tetragonal Au₂Cu₃ (space group I4/mmm) / OFR2 / formation energy -0.03 eV/atom
Ga4B2As5Sb (space group P3m1) / optB88-vdW (remark: doubtful: it includes the strain energy of another functional's geometry) / formation energy -0.02 eV/atom